Computed values

According to a mean-field microkinetic model on rev-vdW-DF2 (worse than guessing on published processes), the RuF5–purge–SiH4–purge–H2–purge sequence for thermal atomic layer deposition of RuSi on RuSi(110) (CsCl prototype, Ru/Si surface termination) (doses: 10 Pa for 2 s then 100 Pa for 10 s then 100 Pa for 10 s, with 5 s purges) (remark: this model missed its lab check; some by-products' volatility is assumed; saturation is unsure, as dense layers rebuild the surface; by-products leave only because the model's crowding weakens their binding; self-limited growth, off the film's composition; the amount may depend on the film's assumed reach; the outcome rests on a by-product's vapour pressure, which is very unsure) has a net growth per cycle (GPC) of Ru at 100 °C of 12 atoms/nm² and a net growth per cycle (GPC) of Si at 100 °C of 19 atoms/nm².

According to rev-vdW-DF2, cleavage of hydrogen from surface-bound SiHCH3, with SiCH3 and H both staying adsorbed, on tetragonal WSi2(112) terminated by silicon (remark: this method missed its lab check; the barrier may be too low, as DFT didn't follow the whole path) has an activation barrier relative to the adsorbed reactant of 0.51 eV.

According to r2SCAN+rVV10//rev-vdW-DF2, the formation of CH$_2$NH* and H* from CH$_2$NH$_2$* on the Mo/N-terminated β-Mo$_2$N(001) slab (remark: the same calculation in rev-vdW-DF2 missed its lab check; the program warned about an electronic state) has an activation barrier relative to the adsorbed reactant of 1.12 eV.

According to RPBE on r2SCAN+rVV10 geometries, an orthorhombic (Pca2_1) Hf$_{0.5}$Zr$_{0.5}$O$_2$(001) ferroelectric capacitor with Mo(110) electrodes at zero bias (8-cation-layer monodomain film, cation-ordered, sharp interfaces, bcc Mo electrodes strained to the film lattice, 1/2 excess N per terminal cation at the top interface, P referenced to cubic fluorite and directed away from the top electrode) (remark: not checked against measurements; includes any change in the interface's reconstruction) has an energy change on adding nitrogen to the stoichiometric interface from N$_2$ at 0 K, no correction applied of -1.29 eV per N added.

According to DFT-PBEsol, polar orthorhombic (Pca2_1) ZrO$_2$, Al on 12.5% of cation sites, Ge on 6.25% of cation sites, compensating O vacancies on 3.12% of O sites (cell and ions relaxed to zero stress, single Zr$_{26}$Al$_4$Ge$_2$O$_{62}$ SQS cell) (remark: the cell is held, and may deform if free) has a mean static dielectric constant at fixed strain of 28.0, a static dielectric constant for E ∥ a (long axis), clamped cell of 20.3, a constant-strain static dielectric constant, b-axis component of 30.9 and an ε$_{cc}$(0) at fixed strain, c being the polar axis of 32.8.

According to r2SCAN+rVV10, adsorbed SF$_4$ on hydroxylated alpha-Al$_2$O$_3$(0001), 15.3 bridging OH/nm² (associative (non-dissociative) adsorption at 0.73 nm⁻²) has an adsorbate net charge from Bader analysis of -0.13 e and an adsorption-induced change in vacuum level, ΔE$_{vac}$ of 0.44 eV.

According to transition-state theory with Eckart tunneling on ωB97M-V//ωB97X-D3(BJ), the gas-phase protolysis Ir(EtCp)(cod) + HCl → Ir(cod)Cl + EtCpH (EtCpH: 1-ethylcyclopentadiene, cod: 1,5-cyclooctadiene) (remark: this method missed its lab check on rates) has a log10(k$_∞$/k$_{coll}$) at 100 °C of -18.9, a log10(k$_∞$/k$_{coll}$) at 200 °C of -15.8, a log10(k$_∞$/k$_{coll}$) at 300 °C of -13.8 and a log10(k$_∞$/k$_{coll}$) at 400 °C of -12.4.

At the RPBE level, the Ta-terminated NaCl-type TaN(111)/fcc Ir(111) heterostructure (bottom layer named first, 3:4 surface-cell coincidence, residual strain ≤ 0.5%, close-packed rows at 30° to those of the preceding crystal) (remark: the same calculation in r2SCAN missed its lab check; an idealized interface) shows a work of adhesion of Ir on TaN of 5.29 J/m².

According to HSE06 band edges on the r2SCAN+rVV10 line-up, a shorted capacitor of polar (Pca21) Hf0.5Zr0.5O2 (001) between W(110) electrodes (8 cation planes thick, ordered alloy, bcc W strained to fit the film, abrupt single-domain model, polarization counted from cubic fluorite, with Y in place of all the outermost cations and 1/2 O removed for each outermost cation at its top interface, polarized away from the top interface) (remark: this method missed its lab check) has an E$_C$ − E$_F$ at the interface that the polarisation points away from of 3.04 eV, an E$_C$ − E$_F$ at the interface that the polarisation points towards of 2.38 eV, a p-type SBH (polarization away from the interface) of 2.73 eV and a hole SBH at the interface on the head side of the polarization vector of 3.40 eV.

At the r2SCAN with HSE06 band edges level, Ru in an interstitial position in ferroelectric orthorhombic hafnium oxide (remark: a lower state may be missing; the carriers may be the host's own; a charge may not be stable; a further charge may be stable) shows a highest thermodynamically stable charge state of 5 e.

According to RPBE on rescaled r2SCAN geometries, a free-standing 0.65 nm diameter [100] nanowire of Ir in Fm-3m (9 atoms per repeat) (remark: functionals differ widely on its moments; its moments gain little, and may vanish with more k-points) has a largest local magnetic moment on any atom of 0.13 μ_B, a minimum local magnetic moment (negative if antiparallel to the largest) of -0.06 μ_B and a sum of local magnetic moments per 9-atom cell of 0.33 μ_B.

According to r2SCAN-D4//ωB97X-D3(BJ), the gas-phase ion-pair formation e⁻ + CH2CHO → CH2=C=O⁺ + H⁻ + e⁻ (parent molecule: vinoxy radical) (remark: not checked against measurements) has an E$_{th}$ (thermochemical, 0 K) of 10.36 eV.